Computed values

[DFT (LDA)] BiMn in P6_3/mmc, Sb atom occupying a Bi lattice site (Sb_Bi), 12.5% Sb: M_tot per cell = 23.3 Bohr magnetons, maximum local spin moment = 2.927 Bohr magnetons
[DFT (LDA)] MoWSSe3 in P3m1, neutral S-on-W antisite, 24-atom cell (remark: doubtful: the moment doesn't fit the electron count, so bands are partly filled on this k-mesh): M_tot per cell = 0.725 Bohr magnetons, maximum local spin moment = 0.068 Bohr magnetons